r2SCAN meta-GGA run on Hf2Rh5Al (space group No. 55) finished: ρλ along the worst axis = 30.4 ×10⁻¹⁶ Ω m²
r2SCAN meta-GGA run on La2Ni3CuSi4 (space group No. 115) finished: imaginary part of the interband dielectric function at 0.5 eV = 53, imaginary part of the interband dielectric function at 0.75 eV = 38, imaginary part of the interband dielectric function at 1 eV = 27, imaginary part of the interband dielectric function at 1.25 eV = 17, imaginary part of the interband dielectric function at 1.5 eV = 14, imaginary part of the interband dielectric function at 2 eV = 12
r2SCAN meta-GGA run on EuAgSeF (space group No. 129) finished: total solar absorptance of an opaque surface = 80 %, luminous transmittance of a 10 nm thick film = 81 %, spectral width of the indefinite-permittivity range = 0.00 eV, mean imaginary part of the interband dielectric function from 800 to 2500 nm = 3.1
r²SCAN+rVV10 run on C8H10N2O4 (space group P-1) finished: energy above the convex hull = 181 meV atom⁻¹, energy of cohesion = 4.84 eV atom⁻¹, density ρ = 1.61 g/cm³
r²SCAN+rVV10 run on C14H12CdO7 (space group No. 46) finished: formation energy per atom = -0.48 eV atom⁻¹
r2SCAN meta-GGA run on GdCoAl4Si2 (space group No. 123) finished: principal EFG component V_zz at the Gd site = 8.40 ×10²¹ V/m², electric field gradient asymmetry η at the gadolinium nucleus = 0.02, size of the Gd NMR quadrupolar coupling C_Q = 258 MHz, highest NQR transition frequency for Gd = 129 MHz, principal EFG component V_zz at the Co site = 2.20 ×10²¹ V/m², electric field gradient asymmetry η at the cobalt nucleus = 0.03
r2SCAN meta-GGA run on HfIrAl (space group P-62m) finished: DOS(E_F) (with SOC) = 0.44 per eV per atom, E_coh (SOC) = 6.34 eV atom⁻¹
r²SCAN+rVV10 run on RbAs2S4 (space group No. 2) finished: S–S nearest-neighbor distance = 2.10 Å, nearest-neighbour As–S distance = 2.23 Å, nearest-neighbour Rb–S distance = 3.28 Å
r²SCAN+rVV10 shifted to the HSE06 gap run on CaLaCuSe3 (space group No. 62) finished: calculated absorption onset relative to the band gap = 0.29 eV, direct optical absorption onset E_onset at 10 μm⁻¹ = 2.65 eV, α_direct at λ = 589 nm = 4.1 per μm, maximum theoretical PV efficiency for a 0.5-micrometer-thick absorber (direct absorption only) = 21.0 %
r²SCAN+rVV10 run on C12H12Cu3N8 (space group P-1) finished: nearest-neighbour C–H distance = 1.08 Å, nearest-neighbour C–N distance = 1.34 Å, nearest-neighbour Cu–N distance = 1.84 Å
r2SCAN meta-GGA run on CeCo4B (space group No. 191) finished: unscreened Drude plasma energy = 2.97 eV, smallest eigenvalue of the unscreened plasma frequency tensor = 2.39 eV, −Re(ε)/Im(ε) at a wavelength of 633 nm = 0.10, total solar absorptance of an opaque surface = 39 %, luminous transmittance of a 10 nm thick film = 17 %, mean imaginary part of the interband dielectric function from 800 to 2500 nm = 45
r2SCAN meta-GGA run on Ni9S8 (space group No. 225) finished: unscreened Drude plasma energy = 2.91 eV, first (lowest) plasmon energy = 3.84 eV, energy width of the transparent range above the plasmon = 0.00 eV, −Re(ε)/Im(ε) at a wavelength of 633 nm = 0.04, total solar absorptance of an opaque surface = 43 %, luminous transmittance of a 10 nm thick film = 29 %